Calculated properties

We ran rev-vdW-DF2 on monoclinic Ge$_4$SSe$_3$ in Pm (+1% [100] uniaxial strain) and found that its volume is 23.0 Å3/atom. We ran DFT-r2SCAN on monoclinic ZnMgSe$_2$ in Cm (under biaxial strain of +1.6% in the (100) plane, other dimensions fixed) and found that its conduction-band effective mass is 0.17 mₑ. We ran DFT-PBEsol on stishovite (SiO$_2$) in P4$_2$/mnm (at p = 6 GPa) and found that its density is 4.314 g/cc, its average nearest-neighbor distance ⟨d$_{NN}$⟩ is 1.759 Å and its shortest Si nearest-neighbor distance is 1.759 Å. Measurements on SiO2 (stishovite, P42/mnm) at ambient pressure find a density of 4.287 g/cm³ (calculated from cell). When CuSnO2 in P4mm (+4.5% uniaxial strain along [001], other dimensions held) is calculated with PBE+D3(BJ) (remark: doubtful), the strain energy is 0.155 meV per atom.